Computed values

## Zr₂TiHfSe₂O₁₀ [Cm, #8]
r2SCAN+D3(BJ) results
average distance from Hf to its 8 nearest neighbors: 2.172 Å
average distance from Ti to its 8 nearest neighbors: 2.077 Å

## Mo₄ZrHfO₁₆ [C2, #5]
HSE06 results
average distance from Hf to its 8 nearest neighbors: 2.184 Å
average distance from Zr to its 8 nearest neighbors: 2.200 Å

## ZrHfSe₁₀ [Amm2, #38]
r2SCAN+D3(BJ) results
average distance from Hf to its 8 nearest neighbors: 2.723 Å

## Hf2NiGeSi [C2/m]
r2SCAN results
average distance from Hf to its 8 nearest neighbors: 2.815 Å